First-principles data

NbW2 (Fd-3m, no. 227), Sc_{Nb}, sublattice concentration 1/8
functional: DFT (r2SCAN)
DOS near EF (about ±0.4 eV): 0.716 states/eV per atom

Mg2MnO3 (Immm, no. 71)
functional: PBEsol+DMFT
largest local d moment surviving at long times in the paramagnet: 4.833 μB
instantaneous d-shell moment (maximum over sites): 4.850 μB

Nb3Pd (Cmmm), (010) surface, 8.7 Å film
functional: HSE12s
remark: doubtful: it includes the strain energy of another functional's geometry
surface energy γ: 2.29 J m⁻²

LaCu4Al8 (Immm), neutral La-on-Al antisite (site 2 of 4), 26-atom cell, from the pure elements
functional: DFT (LDA)
remark: doubtful: it includes the strain energy of another functional's geometry
formation energy E_f: 1.63 eV

Co2SnZr2 (Cmmm, no. 65), (110) slab, 14.9 Å slab
functional: hybrid DFT (HSE06)
DOS near EF (about ±0.2 eV): 0.600 states/eV per atom

CsC2N5 (C2/c)
functional: DFT (PBEsol)
calculated largest energy gap near the Fermi level: 4.335 eV
calculated occupied-unoccupied gap: 4.335 eV

Cs2MoOCl5 (I4mm), (100) surface, 10.7 Å film
functional: r²SCAN+D3(BJ)
magnetic moment per atom: 0.11 Bohr magnetons per atom

BiO8SbSc2 (Cmmm, no. 65)
functional: DFT (PBEsol)
mean atomic volume: 12.3 A^3/atom

OZr3 (R-3c, no. 167), B_{O}, sublattice concentration 1/8
functional: DFT (r2SCAN)
a-axis lattice constant: 5.668 Å
unit-cell parameter c: 15.75 Å
mean dopant-site bond length (CN = 6): 2.335 Å
volume change per atom: 1.444 %

LiFeSn2O6 (C2/c), Cd substituting for Fe, 1 in 4
functional: vdW-DF-cx
remark: not the ground state; doubtful: it includes the strain energy of another functional's geometry
energy of substitution: 0.92 eV

CCoFe2Ga (P2/m, no. 10), S_{C}, sublattice concentration 1/6
functional: r²SCAN+rVV10
remark: doubtful: it includes the strain energy of another functional's geometry
energy of substitution: 0.35 eV

CoGe2LaSi (Fmm2, no. 42)
functional: DFT (r2SCAN)
calculated band-gap energy: 0.00 eV

Y5Bi4Se (I4/m), (100) surface, 4.8 Å film
functional: r²SCAN+D3(BJ)-ATM+SOC
remark: doubtful: it includes the strain energy of another functional's geometry
surface energy γ: 0.92 J m⁻²

AlLa9Sn2 (P4/mmm, no. 123), As_{Sn}, sublattice concentration 1/4
functional: r²SCAN+SOC
energy of substitution: -0.34 eV

BeCd3S4 (I-42m, no. 121), (100) slab, 14.0 Å slab
functional: DFT (LDA)
calculated direct band gap: 0.645 eV

LuNb2ScSi2 (P4mm, no. 99)
functional: r²SCAN-L
remark: doubtful: it includes the strain energy of another functional's geometry
ΔE_mix vs. P4/nmm ScNbSi and P4/nmm LuNbSi: 2.251 meV per atom

In2ZrI6 (R-3), sheet, 2 layers
functional: hybrid DFT (HSE06)
remark: doubtful: the run may have ended in a false, metastable or unconverged electronic or spin state
calculated band-gap energy: 1.97 eV

ordered Al0.6Ga0.4P (Imm2, no. 44)
functional: DFT (r2SCAN)
Voigt–Reuss–Hill shear modulus: 54.41 GPa
E_VRH: 135.8 GPa
Voigt-Reuss-Hill Poisson ratio ν_VRH: 0.248
HV (empirical estimate): 8.216 GPa
longitudinal sound speed in the polycrystalline material: 7.290 km/s
S-wave velocity of the polycrystalline material: 4.220 km/s

C2GaSbSc4 (P-6m2, no. 187), (11-20) slab, 8.3 Å slab
functional: r²SCAN+SOC
electron work function: 2.86 eV

PtS4V (C2/m, no. 12), 2D sheet, 2-layer
functional: v2-sregTM
DOS near EF (about ±0.2 eV): 0.233 states/eV per atom
spin polarisation near the Fermi level: 67.08 %
largest local spin magnetic moment μ_spin: 1.071 μB

Cd2Zn5S6Te (R3m), neutral S vacancy (site 5 of 6), 42-atom cell, from the pure elements
functional: MS-PBEl
remark: doubtful: it includes the strain energy of another functional's geometry
formation energy E_f: 3.08 eV

thortveitite-type indium disilicate, B_{Si}, sublattice concentration 1/8
functional: PBEsol+U+SOC
total spin moment ms of the cell: 1 μB
largest local spin magnetic moment μ_spin: 0.525 μB
magnitude of the largest atomic orbital magnetic moment: 0.002 μB

N8SiSnY4Zn2 (Cm, no. 8)
functional: PET-OMat-S+D3(BJ) (machine-learned potential)
mean atomic volume: 15.7 A^3/atom

MoSTe (P63mc), N substituting for S, 1 in 8
functional: HSEsol
remark: doubtful
total spin moment ms of the cell: 0.500 μB
largest local spin magnetic moment μ_spin: 0.121 μB

CsN4NbRbV (F-43m, no. 216)
functional: HSEsol
calculated band-gap energy: 1.88 eV

Ta4V5WC5 (P3m1)
functional: WC
DOS near EF (about ±0.4 eV): 0.463 states/eV per atom

Br6Li2Ru (P-31m, no. 162)
functional: SCAN+rVV10
DOS near EF (about ±0.2 eV): 0.596 states/eV per atom
spin polarisation near the Fermi level: -100 %
largest local spin magnetic moment μ_spin: 1.382 μB

Hf2Se6Ti, neutral Hf_{Ti} in a sheet, 36-atom host supercell
functional: HISS
calculated largest energy gap near the Fermi level: 1.310 eV
calculated occupied-unoccupied gap: 1.310 eV

AgHf2Ta (Ama2, no. 40)
functional: hybrid DFT (HSE06)
DOS near EF (about ±0.4 eV): 0.588 states/eV per atom

N3ScY2 (Immm, no. 71), (010) slab, 9.5 Å slab
functional: DFT (r2SCAN)
electron affinity χ: 2.72 eV

PtSnU (P-62m, no. 189), (10-10) slab, 12.6 Å slab
functional: PBEsol+D3(BJ)-ATM
remark: doubtful: the result may have an error that comes from the set-up or the analysis
largest local spin magnetic moment μ_spin: 2.346 μB

O6TiZr2 (P42/mnm, no. 136), (100) slab, 9.5 Å slab
functional: r²SCAN+D3(BJ)-ATM
surface energy γ: 1.30 J m⁻²